{"formula": "Mo cluster with 3 atoms on a free-standing MoS2 single layer containing V_S at one in 16 top S sites", "case": "lowest-energy 3D or upright configuration", "xc": "r2SCAN+rVV10", "smallest Mo-Mo separation within the cluster [Å]": 2.08, "closest contact with a surface S atom [Å]": 2.47, "Bader charge transfer from the cluster to the support (positive when the cluster loses electrons) [e]": 1.04, "net Hirshfeld spin moment of the cluster [μ_B]": 0.1, "cluster–support adhesion energy, E_adh (gas-phase cluster fixed in the adsorbed geometry as reference, positive for binding) [eV]": 5.65}
{"formula": "adsorbed Mo 4-mer on clean rutile-type TiO2(110)", "case": "lowest-energy 2D structure, lying flat", "xc": "r2SCAN+rVV10", "remark": "depends on the slab's thickness", "smallest Mo-Mo separation within the cluster [Å]": 2.33, "closest contact with a surface O atom [Å]": 2.01, "Bader charge transfer from the cluster to the support (positive when the cluster loses electrons) [e]": 2.41, "net Hirshfeld spin moment of the cluster [μ_B]": 1.9, "cluster–support adhesion energy, E_adh (gas-phase cluster fixed in the adsorbed geometry as reference, positive for binding) [eV]": 8.21}
{"formula": "Mo_4 supported on hydroxylated α-Al2O3 (0001) with 15.3 bridging OH/nm²", "case": "lowest-energy 3D or upright configuration", "xc": "r2SCAN+rVV10", "smallest Mo-Mo separation within the cluster [Å]": 2.14, "closest contact with a surface O atom [Å]": 2.19, "Bader charge transfer from the cluster to the support (positive when the cluster loses electrons) [e]": 0.18, "net Hirshfeld spin moment of the cluster [μ_B]": 1.7, "cluster–support adhesion energy, E_adh (gas-phase cluster fixed in the adsorbed geometry as reference, positive for binding) [eV]": 2.58}
{"formula": "a 4-atom Mo cluster on α-cristobalite SiO2(101) with 4.9 NH2 per nm²", "case": "lowest heaped or upright form", "xc": "r2SCAN+rVV10", "remark": "the surface is metastable, as it has a lower form", "smallest Mo-Mo separation within the cluster [Å]": 2.17, "closest contact with a surface N atom [Å]": 2.26, "Bader charge transfer from the cluster to the support (positive when the cluster loses electrons) [e]": 0.00, "net Hirshfeld spin moment of the cluster [μ_B]": 0.0, "cluster–support adhesion energy, E_adh (gas-phase cluster fixed in the adsorbed geometry as reference, positive for binding) [eV]": 2.94}